Computed values

formula  symmetry  case  method  strain normal to the (110) plane [%]
Ba2ZrTiO6  P4/mmm  -0.5% biaxial strain in the (110) plane  GGA-PBE  0.319
Ga$_{2}$AlP$_{3}$  I$\bar{4}$m2  (110) in-plane biaxial strain of +2%  GGA-PBEsol  -1.916